Simulation summary

r2SCAN+U predicts that Cr₃O₄ (chromium oxide) (I4₁/amd) (remark: the magnetic order is undecided) has a largest atom-resolved magnetic moment of 3.02 Bohr magnetons and a net magnetization of 0.00 T.
PBEsol predicts that Sc₈O₅N (P4/mmm) has an E_form of -2.51 eV/atom.
r2SCAN+rVV10 gives ZnGaSbTe (R3m) a bulk modulus B of 54 GPa.
r²SCAN gives a (1 0 1) slab of TiPdPb intermetallic (P4̄) (remark: perhaps lowered by a distortion) an E_surf of 1.33 J/m^2.